DFT results

Within r2SCAN meta-GGA, MnTi3O6 (space group R-3, rhombohedral) is found to have a density of 4.64 g/cm³, an energy above competing phases of 24 meV/atom, a cohesive energy of 6.41 eV/atom and a states at Fermi level of 0.32 per eV per atom.
Cs12Bi3CuO11 (space group P1, triclinic) was studied in r2SCAN+rVV10, where its density equals 5.51 g/cm³, its energy above competing phases equals 21 meV/atom and its cohesive energy equals 3.37 eV/atom.
Within r2SCAN meta-GGA, K4Ta2Se9 (space group P2_1/c, monoclinic) is found to have a density of 4.15 g/cm³, an energy above competing phases of 30 meV/atom and a cohesive energy of 3.87 eV/atom.
Within r2SCAN meta-GGA, CsYSc4Zr2N8 (space group P2_1/m, monoclinic) is found to have a density of 5.04 g/cm³, an energy above competing phases of 57 meV/atom and a cohesive energy of 6.24 eV/atom.